Computed values

We ran r²SCAN with semicore states on a Ga atom (bonded to 4 O at 1.84 to 1.87 Å) (the higher in coupling of 2 such) in amorphous oxide with a metal composition of In:Ga:Zn = 2:2:1 (quenched structure 5, no defects) (remark: such values missed their lab check; a learned potential made the glass) and found that its gallium-71 quadrupolar coupling C_Q is 10.8 MHz.
When monoclinic P21/c ZrO2 with 6.25% Sn substitution on the cation sublattice and 1.56% uncompensated vacancies on the O sublattice (relaxed lattice parameters and positions (zero stress), one Zr30Sn2O63 SQS, no configurational averaging) is calculated with HSE06 (remark: not checked against measurements), the computed energy band gap (counting any defect levels) is 3.40 eV.